[r²SCAN] lanthanum aluminate [Pm-3m], in the LaGaO3 lattice: strong-absorption onset (α = 10 μm⁻¹) = 4.816 eV, reflectance R at λ = 589 nm = 13.18 %, n at 589 nm = 2.140, k at 589 nm = 0.000, n at 193 nm = 2.471, k at 193 nm = 0.514; vs expt.: unstrained LaAlO3 (R-3c): refractive index 2 (single crystal, at 611 nm)
[GGA-PBEsol] ZrTaAl [P63/mmc]: B0 = 146 GPa
[r²SCAN] BiPd9Fe2 [I4/mmm], 10 GPa (remark: not the ground state): D(E) averaged from about 0.4 eV below to about 0.4 eV above EF = 0.613 states/eV per atom, spin polarisation of the electronic states near the Fermi level = -41.00 %, largest local spin magnetic moment μ_spin = 3.588 μ_B
[LDA+SOC] SnMg6SiNF [F-43m]: calculated band-gap energy = 0.0 eV
[rMS-RPBEl] Cr2FeGaN [P4/mmm], +2.4% biaxial strain in the (001) plane, other dimensions held (remark: doubtful): magnetic moment = 0.6 μ_B/atom
[HSE] Zn5RuSc [P4/mmm], -2.4% isotropic strain within the (001) plane: calculated band-gap energy = 0.0 eV
[OFR2] KCl2 [Fm-3m]: D(E) averaged from about 0.2 eV below to about 0.2 eV above EF = 2.437 states/eV per atom, mean Fermi speed = 1.712 10⁵ m/s
[PET-OMat-S (machine-learned potential)] GaMnNbC [P-6m2]: minimum optical phonon frequency ω_min at the Γ point (imaginary modes negative) = 84.50 cm-1